Simulation summary

With HSE06, we obtain for an aluminum monovacancy next to calcium at the aluminum position (V<sub>Al</sub>–Ca<sub>Al</sub>) in alpha-Al<sub>2</sub>O<sub>3</sub> [R-3c, #167] (charge -3, spin 1/2, about C1 symmetry, nucleus: Ca with 6 O at 2.07 to 2.35 Å, part of the defect, 2.07 Å from the atom with the most spin) a ⁴³Ca nuclear quadrupole coupling constant of -4.01 MHz, a η<sub>EFG</sub> of 0.61, a site spin magnetisation (Voronoi-cell integration) of 0.016 electrons, a N<sub>s</sub>↑ − N<sub>s</sub>↓ in the atom's PAW sphere of 0.005 electrons, an atomic p spin population ρ<sub>p</sub> (PAW sphere) of 0.007 electrons and an atomic d spin population ρ<sub>d</sub> (PAW sphere) of 0.008 electrons.
With r²SCAN on HSE06 geometries, we obtain for interstitial hydrogen next to calcium at the yttrium position (H<sub>i</sub>–Ca<sub>Y</sub>) in cubic Y<sub>2</sub>O<sub>3</sub> [Ia-3, #206] (charge -1, spin 1/2, on the Y site with 6 O at a mean 2.28 Å, about C1 symmetry, nucleus: Ca with 6 O at 2.36 to 2.38 Å, part of the defect, 4.15 Å from the atom with the most spin) (remark: this charge is never the stable one) a ⁴³Ca nuclear quadrupole coupling constant of -3.74 MHz and a site spin magnetisation (Voronoi-cell integration) of 0.004 electrons.
With PBEsol on HSE06 geometries, we obtain for calcium at the aluminum position next to boron at the aluminum position (Ca<sub>Al</sub>–B<sub>Al</sub>) in wurtzite AlN [P6<sub>3</sub>mc, #186] (charge +1, spin 1, about C1 symmetry, nucleus: Ca with 5 N at 2.18 to 2.92 Å, part of the defect, 2.92 Å from the atom with the most spin) a ⁴³Ca nuclear quadrupole coupling constant of -3.35 MHz and a site spin magnetisation (Voronoi-cell integration) of 0.046 electrons.